{"compound": "FOP", "space_group": "P2₁", "system": "+2.4% [001] uniaxial strain", "method": "GLLB-SC", "electron effective mass [m0]": 1.61}
{"compound": "CaPdAlGe", "space_group": "R3m", "method": "r2SCAN", "enthalpy of formation [eV/atom]": -0.66}
{"compound": "Ge₂NbNi₂", "space_group": "I4/mmm", "method": "PET-OMat-S (machine-learned potential)", "elastic stiffness coefficient c44 [GPa]": 53.10, "Poisson's ratio from the Hill-averaged bulk and shear moduli": 0.375, "longitudinal sound velocity v_l (polycrystalline) [km/s]": 5.271, "transverse sound velocity v_t of the polycrystalline aggregate [km/s]": 2.360, "Debye temperature derived from elastic moduli [K]": 327.6}
{"compound": "NaCuBrI", "space_group": "P3m1", "method": "HSE06", "calculated bandgap energy [eV]": 2.85}
{"compound": "Au₂HgSSiTe₃", "space_group": "Cm", "method": "PBEsol", "mass per unit volume [g cm⁻³]": 7.826, "mean nearest-neighbor separation [angstrom]": 2.451, "a-axis lattice constant [angstrom]": 8.902, "b lattice parameter [angstrom]": 8.642, "c-axis length [angstrom]": 7.177, "lattice angle β of the conventional cell [deg]": 127.1}
{"compound": "Ge₆MnNi₄", "space_group": "I-42m", "method": "SevenNet-l3i5 (machine-learned potential)", "bulk modulus [GPa]": 109}
{"compound": "D03 triiron silicide", "experiment": "formation enthalpy = -93.8 kJ/mol (298 K)", "method": "MACE-MPA-0 (machine-learned potential)", "enthalpy of formation [eV/atom]": -0.30}
{"compound": "V2Pt2S6TeSe", "space_group": "P1", "system": "spins ferromagnetic", "method": "r2SCAN", "remark": "doubtful: it includes the strain energy of another functional's geometry", "enthalpy of formation [eV/atom]": -0.66}
{"compound": "TaCu", "space_group": "Cmme", "system": "on the lattice of TaAu", "method": "LDA", "density of states N(E) averaged over approximately E_F ± 0.2 eV [states/eV per atom]": 0.853, "average Fermi velocity [10⁵ m/s]": 4.090}
{"compound": "Au₅Hg₂Mg", "space_group": "I4/mmm", "method": "r2SCAN", "remark": "without LO-TO splitting", "highest-frequency Γ mode without LO–TO splitting [cm⁻¹]": 225}
{"compound": "NbW", "space_group": "Amm2", "system": "+1.6% uniaxial deformation along [001], cell otherwise fixed", "method": "optB88-vdW", "density of states N(E) averaged over approximately E_F ± 0.2 eV [states/eV per atom]": 0.631}
{"compound": "C₃₂H₃₀O₈S₂", "space_group": "P-1", "system": "1.5 GPa", "method": "v2-sregTM", "calculated bandgap energy [eV]": 0.73}